Formula  Case  Method  Remark  Result
β-Ga₂O₃ (C2/m) with substitutional Ta_Ga at a concentration of 3.2×10²¹ cm⁻³ (8.33% of Ga sites)  charge-neutral periodic doping, site bonded to 6 oxygen atoms, cell fixed to the undoped r2SCAN lattice, dopant site symmetry m, no spin-orbit interaction  HSE06 on r²SCAN geometries  this method missed its lab check; dopant states pin the Fermi level, so the carrier count is an estimate  Fermi energy EF above the valence-band maximum (VBM) 5.770 eV; doping-induced increase in optical bandgap 1.637 eV; electron optical effective mass 0.502 m_0; Drude plasma frequency 2.36 eV
AlP:Si (F-43m, N_Si = 7.6×10²⁰ cm⁻³, 3.12% of Al sites)  regularly spaced neutral dopants, constrained to the pristine r2SCAN cell, no SO coupling  LAK on r²SCAN geometries  the same calculation in HSE06 missed its lab check  Fermi energy EF above the valence-band maximum (VBM) 2.658 eV; electron optical effective mass 0.480 m_0; Drude plasma frequency 1.48 eV
AlAs:S (F-43m, N_S = 6.8×10²⁰ cm⁻³, 3.12% of As sites)  regularly spaced neutral dopants, constrained to the pristine r2SCAN cell, no SO coupling  TASK on r²SCAN geometries  the same calculation in HSE06 missed its lab check  Fermi energy EF above the valence-band maximum (VBM) 2.771 eV; electron optical effective mass 0.390 m_0; Drude plasma frequency 1.55 eV
InGaZnO₄ (space group R3m) doped with 1.4×10²¹ cm⁻³ P on 11.1% of the Ga sites  crystalline, separate Ga and Zn layers, periodic dopants (q = 0, site sym. m), undoped r2SCAN cell, w/o SOC  r2SCAN  the same calculation in HSE06 missed its lab check; another form is close in energy, and other methods may prefer it  Fermi energy EF above the valence-band maximum (VBM) 3.532 eV; doping-induced increase in optical bandgap 1.790 eV; electron optical effective mass 0.647 m_0; Drude plasma frequency 2.41 eV
anatase TiO2 (I41/amd) with H on 3.12% of the O sites (1.8×10²¹ cm⁻³)  periodic array of neutral dopants, at the undoped r2SCAN lattice, no spin-orbit coupling  TASK on r²SCAN geometries  the same calculation in HSE06 missed its lab check; the Fermi level is uncertain  Fermi energy EF above the valence-band maximum (VBM) 3.589 eV
diamond (Fd-3m) with Sb_C defects at a concentration of 5.5×10²¹ cm⁻³ (site fraction 3.12%)  regularly spaced neutral dopants, constrained to the pristine r2SCAN cell, no SO coupling  HSE06 on r²SCAN geometries  this method missed its lab check; the Fermi level is uncertain  Fermi energy EF above the valence-band maximum (VBM) 5.190 eV
Ga-doped MgZnO₂ (Pmc2₁), 6.25% Ga_Mg, 1.3×10²¹ cm⁻³  ordered alloy, periodically repeated neutral dopants, lattice constants fixed at the undoped r2SCAN values, no SOC  TASK on r²SCAN geometries  the same calculation in HSE06 missed its lab check  Fermi energy EF above the valence-band maximum (VBM) 4.557 eV; doping-induced increase in optical bandgap 0.790 eV; electron optical effective mass 0.519 m_0; Drude plasma frequency 1.88 eV
Zn₂SnO₄ (P₄₁₂₂) with 6.25% of the O sites occupied by Cl (3.1×10²¹ cm⁻³)  periodic array of neutral dopants, site beside 3 Zn and 1 Sn, at the undoped r2SCAN lattice, no spin-orbit coupling  r2SCAN  the same calculation in HSE06 missed its lab check  Fermi energy EF above the valence-band maximum (VBM) 3.905 eV; doping-induced increase in optical bandgap 1.899 eV; electron optical effective mass 0.622 m_0; Drude plasma frequency 2.62 eV
hydrogen-doped cubic SrTiO₃ (space group Pm-3m), 4.17% O-site substitution, 2.1×10²¹ cm⁻³  regularly spaced neutral dopants, constrained to the pristine r2SCAN cell, no SO coupling  r2SCAN  the same calculation in HSE06 missed its lab check  Fermi energy EF above the valence-band maximum (VBM) 2.744 eV; electron optical effective mass 0.974 m_0; Drude plasma frequency 1.72 eV
MgZnO₂ (Pmc2₁) with 3.12% Si on the Zn site, 6.6×10²⁰ Si atoms/cm³  ordered alloy, periodically repeated neutral dopants, lattice constants fixed at the undoped r2SCAN values, no SOC  TASK on r²SCAN geometries  the same calculation in HSE06 missed its lab check  Fermi energy EF above the valence-band maximum (VBM) 4.652 eV; doping-induced increase in optical bandgap 0.882 eV; electron optical effective mass 0.513 m_0; Drude plasma frequency 1.89 eV
InN (P63mc) with Sn on 6.25% of the In sites (2.0×10²¹ cm⁻³)  periodic array of neutral dopants, at the undoped r2SCAN lattice, no spin-orbit coupling  LAK on r²SCAN geometries  the same calculation in HSE06 missed its lab check  Fermi energy EF above the valence-band maximum (VBM) 2.240 eV; doping-induced increase in optical bandgap 2.151 eV; electron optical effective mass 0.556 m_0; Drude plasma frequency 2.23 eV
Zn₂SnO₄ (P₄₁₂₂) with a 3.12% Ce fraction on the Zn sublattice (7.7×10²⁰ cm⁻³)  periodic neutral impurity centers, 4 O in the first coordination shell, pristine r2SCAN lattice vectors, non-SOC calculation  TASK on r²SCAN geometries  the same calculation in HSE06 missed its lab check; the relaxation didn't fully converge; the Fermi level is uncertain  Fermi energy EF above the valence-band maximum (VBM) 3.810 eV; doping-induced increase in optical bandgap 0.909 eV